Computed values

When a 2D sheet of SnSSe [P3m1, no. 156] (1 layer) is calculated with PBE+D3(BJ) (remark: doubtful), the E_vac − E_CBM is 5.4 eV.